Compound  Symmetry  Case  Theory  Remark  Result
LaRuSn  C2/m  -  GGA-PBEsol  -  density of states within about 0.2 eV of the Fermi energy 0.457 states/eV per atom; G_VRH 38.20 GPa; Young's modulus (Voigt–Reuss–Hill average) 99.22 GPa; Poisson's ratio (Hill) 0.299; polycrystalline P-wave velocity 3.946 km s⁻¹; polycrystalline shear wave velocity 2.114 km s⁻¹
monoclinic Ca2Pd2Ga  C2/c  (100)-oriented surface, 19.1 Å film  HSE06 hybrid DFT  -  calculated bandgap 0.00 eV
tetragonal AuSnBi2  P4/nmm  antimony on the bismuth site (5-fold site), 1 in 16  r2SCAN meta-GGA  -  unit-cell parameter a 3.996 angstrom; unit cell dimension c 14.54 angstrom; doped-site bond distance d_avg, averaged over the 5 nearest neighbours 3.037 angstrom; ΔV/V (per-atom volumes) -0.398 %
rhombohedral Ba3CaNi  R-3m  zinc on the nickel site, 1 in 7  DFT-LDA  doubtful: it includes the strain energy of another functional's geometry  substitutional energy 0.12 eV